[DFT (r2SCAN)] AlB3As4 in R3m: theoretical band gap = 0.4 eV
[HSEsol] Sc3ZnC in Pm-3m: theoretical band gap = 0.0 eV
[DFT (LDA)] Pt2Se3Te in P3m1, +2% uniaxial strain along [1-100]: theoretical band gap = 0.0 eV
[evGW@r2SCAN] HgBe3S2Se2 in Pmm2: theoretical band gap = 3.0 eV